We ran PBE on a neutral B vacancy (site 5 of 6) in NbWB4 (P-6m2) (48-atom cell) and found that its average outward displacement of the defect's nearest neighbors is -0.078 Å and its maximum displacement of a host atom from its unrelaxed position is 0.078 Å.
We ran PBEsol on a neutral vacant S site (Va_S) in ordered Cd0.5Hg0.5S0.5Se0.5 (R3m) (biaxial ε∥ = -3%, (0001) plane in the ordered lattice's basis, cell size 28 atoms) and found that its average outward displacement of the defect's nearest neighbors is -0.291 Å and its maximum displacement of a host atom from its unrelaxed position is 0.752 Å.
We ran PBEsol on a neutral vacant Mg site (Va_Mg) in parascandolaite (potassium magnesium fluoride) (40-atom simulation cell) and found that its average outward displacement of the defect's nearest neighbors is 0.084 Å and its maximum displacement of a host atom from its unrelaxed position is 0.118 Å.
When a neutral vacant Ir site (Va_Ir) in RuIrO4 (P-421m) (24-atom simulation cell) is calculated with r2SCAN, the average outward displacement of the defect's nearest neighbors is 0.154 Å and the maximum displacement of a host atom from its unrelaxed position is 0.234 Å.
We ran PBE on a neutral vacant O site (Va_O) (site 3 of 3) in MgZn2O3 (Cmc21) (24-atom simulation cell) and found that its average outward displacement of the defect's nearest neighbors is -0.114 Å and its maximum displacement of a host atom from its unrelaxed position is 0.202 Å.
We ran PBE on a neutral As-on-Al antisite defect (As_Al) (next to 2 As and 2 Sb) in Al3As2Sb (Cm) (30-atom simulation cell) and found that its average outward displacement of the defect's nearest neighbors is 0.120 Å and its maximum displacement of a host atom from its unrelaxed position is 0.184 Å.
We ran PBEsol on a neutral Se-on-Hg antisite defect (Se_Hg) in ordered HgTe0.75Se0.25 (P-43m) (32-atom simulation cell) and found that its average outward displacement of the defect's nearest neighbors is 0.050 Å and its maximum displacement of a host atom from its unrelaxed position is 0.305 Å.
When a neutral vacant Sn site (Va_Sn) in delta-AuSn (P63/mmc) (32-atom simulation cell) is calculated with PBE, the average outward displacement of the defect's nearest neighbors is 0.040 Å and the maximum displacement of a host atom from its unrelaxed position is 0.127 Å.
We ran PBE on a neutral Ge-on-Li antisite defect (Ge_Li) in Li2SrHfGe2 (P-62m) (36-atom simulation cell) and found that its average outward displacement of the defect's nearest neighbors is 0.039 Å and its maximum displacement of a host atom from its unrelaxed position is 0.167 Å.
When a neutral Al-on-Sc antisite defect (Al_Sc) in ScGaAl2O6 (R3) (40-atom simulation cell) is calculated with PBE, the average outward displacement of the defect's nearest neighbors is -0.208 Å and the maximum displacement of a host atom from its unrelaxed position is 0.208 Å.
When a neutral vacant Zr site (Va_Zr) in ZrW2 (I41/amd) (-2.4% biaxial strain in the (001) plane, 24-atom supercell) is calculated with PBE, the average outward displacement of the defect's nearest neighbors is -0.009 Å and the maximum displacement of a host atom from its unrelaxed position is 0.028 Å.
We ran rev-vdW-DF2 on a neutral vacant Sn site (Va_Sn) in PbSnO2 (P4mm) (32-atom simulation cell) and found that its average outward displacement of the defect's nearest neighbors is 0.235 Å and its maximum displacement of a host atom from its unrelaxed position is 0.237 Å.
When a neutral vacant Co site (Va_Co) in Co2ZrSi2 (I4/mmm) (25-atom simulation cell) is calculated with PBEsol, the average outward displacement of the defect's nearest neighbors is -0.251 Å and the maximum displacement of a host atom from its unrelaxed position is 0.252 Å.
We ran PBE on a neutral Zn vacancy (site 2 of 2) in Mg3CdZn2O6 (Pm) (24-atom cell) and found that its average outward displacement of the defect's nearest neighbors is 0.232 Å and its maximum displacement of a host atom from its unrelaxed position is 0.273 Å.
When a neutral S vacancy (next to 2 Cd and 2 Co) in Cd3CoS4 (Amm2) (32-atom cell) is calculated with PBE, the average outward displacement of the defect's nearest neighbors is 0.500 Å and the maximum displacement of a host atom from its unrelaxed position is 0.507 Å.
When a neutral vacant Li site (Va_Li) (site 1 of 2) in ordered LiTa0.5Nb0.5O3 (R3) (40-atom simulation cell) is calculated with PBE, the average outward displacement of the defect's nearest neighbors is 0.107 Å and the maximum displacement of a host atom from its unrelaxed position is 0.134 Å.
When a neutral Ti vacancy in TiMoN2 (P-6m2) (36-atom cell) is calculated with PBE, the average outward displacement of the defect's nearest neighbors is 0.084 Å and the maximum displacement of a host atom from its unrelaxed position is 0.086 Å.
When a neutral Se-on-S antisite in Cd2SSe (R3m) (28-atom cell) is calculated with PBE, the average outward displacement of the defect's nearest neighbors is 0.087 Å and the maximum displacement of a host atom from its unrelaxed position is 0.089 Å.
When a neutral vacant Mo site (Va_Mo) in potassium aluminum molybdate (KAlMo2O8) (P-3m1) (36-atom simulation cell) is calculated with PBE, the average outward displacement of the defect's nearest neighbors is -0.503 Å and the maximum displacement of a host atom from its unrelaxed position is 1.810 Å.
We ran r2SCAN on a neutral Sn-on-Cd antisite defect (Sn_Cd) in CdSn2Te3 (P-3m1) (24-atom simulation cell) and found that its average outward displacement of the defect's nearest neighbors is 0.062 Å and its maximum displacement of a host atom from its unrelaxed position is 0.064 Å.
When a neutral vacant I site (Va_I) in bismuth selenoiodide (BiSeI) (Pnma) (24-atom simulation cell) is calculated with PBE+D3(BJ), the average outward displacement of the defect's nearest neighbors is -0.102 Å and the maximum displacement of a host atom from its unrelaxed position is 0.170 Å.
We ran PBEsol on a neutral vacant C site (Va_C) in Ge7C (P-43m) (32-atom simulation cell) and found that its average outward displacement of the defect's nearest neighbors is -0.206 Å and its maximum displacement of a host atom from its unrelaxed position is 0.206 Å.
When a neutral N vacancy (next to 3 Ga and 1 In) in GaInN2 (P3m1) (36-atom cell) is calculated with PBEsol, the average outward displacement of the defect's nearest neighbors is 0.030 Å and the maximum displacement of a host atom from its unrelaxed position is 0.344 Å.
When a neutral vacant Sb site (Va_Sb) in BaHfSbBi (R3m) (28-atom simulation cell) is calculated with PBE, the average outward displacement of the defect's nearest neighbors is 0.382 Å and the maximum displacement of a host atom from its unrelaxed position is 0.389 Å.
We ran PBEsol on a neutral vacant O site (Va_O) (next to 1 La, 2 Lu and 1 Y) in La2LuYO6 (Pm) (30-atom simulation cell) and found that its average outward displacement of the defect's nearest neighbors is 0.004 Å and its maximum displacement of a host atom from its unrelaxed position is 0.096 Å.
When a neutral Ga-on-Zn antisite defect (Ga_Zn) in indium gallium zinc oxide (ZnInGaO4) (R3m) (28-atom simulation cell) is calculated with PBEsol, the average outward displacement of the defect's nearest neighbors is -0.094 Å and the maximum displacement of a host atom from its unrelaxed position is 0.098 Å.
When a neutral Ge vacancy in Li4GeO4 (Cmcm) (36-atom cell) is calculated with PBEsol, the average outward displacement of the defect's nearest neighbors is 0.065 Å and the maximum displacement of a host atom from its unrelaxed position is 0.166 Å.
When a neutral P-on-In antisite defect (P_In) (site 1 of 4) in ordered In0.8Ga0.2P0.6As0.4 (Cm) (30-atom simulation cell) is calculated with PBEsol, the average outward displacement of the defect's nearest neighbors is -0.112 Å and the maximum displacement of a host atom from its unrelaxed position is 0.148 Å.
We ran PBE on a neutral vacant Cl site (Va_Cl) in aluminum chloride (AlCl3) (R-3c) (32-atom simulation cell) and found that its average outward displacement of the defect's nearest neighbors is 0.224 Å and its maximum displacement of a host atom from its unrelaxed position is 0.257 Å.
When a neutral vacant Ni site (Va_Ni) in L10 NiFe (P4/mmm) (32-atom simulation cell) is calculated with PBEsol, the average outward displacement of the defect's nearest neighbors is -0.022 Å and the maximum displacement of a host atom from its unrelaxed position is 0.033 Å.
We ran PBE+D3(BJ) on a neutral Ga-on-In antisite in InGaS2 (R3m) (28-atom cell) and found that its average outward displacement of the defect's nearest neighbors is -0.163 Å and its maximum displacement of a host atom from its unrelaxed position is 0.166 Å.
When a neutral As-on-In antisite (next to 1 As and 3 P) in In2PAs (R3m) (32-atom cell) is calculated with PBE, the average outward displacement of the defect's nearest neighbors is -0.030 Å and the maximum displacement of a host atom from its unrelaxed position is 0.079 Å.